Simulation summary

Compound & Symmetry & Method & Energy of formation [eV/atom] \\
\hline
Hf$_{3}$WO$_{8}$ & P$\bar{6}$m2, hexagonal & rVV10 & -2.6 \\